Ba₂SnS₄ (space group P2₁/c, No. 14), (010) slab, outermost layer S, subsurface S, from the bulk band edges; r2SCAN+rVV10; ionization energy 6.0 eV
CdZnSe₂ (space group Pmn2₁, No. 31), Li_Cd center; r2SCAN+rVV10 with HSE06 band edges; acceptor level (0/−) above E_v 0.07 eV; acceptor level (0/−) below E_c 1.78 eV
Bi₁₄Mo₅O₃₆ (space group C2, No. 5), (100) slab, outermost layer O, subsurface Bi, O and MoO₂, from the bulk band edges; HSE; ionization energy 7.1 eV
BaTe (barium monotelluride) (space group P6₃/mmc, No. 194), Teᵢ center, at the defect's most favorable μ limit; r2SCAN+rVV10 with HSE06 band edges; formation energy (E_F = E_g/2) 0.38 eV